First-principles data

formula, symmetry, system, theory, quadrupole coupling eQVzz/h of ¹¹⁵In [MHz], net spin on the atom (in its Voronoi cell) [electrons]
bixbyite indium oxide, "Ia-3, #206", "In-site Al complexed with O-site N, charge 0, spin 1/2, on the In site with 6 O at a mean 2.18 Å, about C1 symmetry, nucleus: In with 1 N at 2.16 Å and 5 O at 2.16 to 2.24 Å, 2.16 Å from the atom with the most spin", PBEsol on HSE06 geometries, -167, -0.005